Compound  System  Method  Remark  Total electron-impact ionization cross section at 10 eV [Å²]  Total electron-impact ionization cross section at 12 eV [Å²]  Total electron-impact ionization cross section at 15 eV [Å²]  Total electron-impact ionization cross section at 20 eV [Å²]  Total electron-impact ionization cross section at 30 eV [Å²]  Total electron-impact ionization cross section at 50 eV [Å²]
gaseous GaMe2Et  name: ethyldimethylgallium  binary-encounter-Bethe (BEB) theory on Hartree-Fock orbitals with an ωB97M-V threshold  not checked against measurements  0.136  0.652  1.84  5.30  10.1  14.0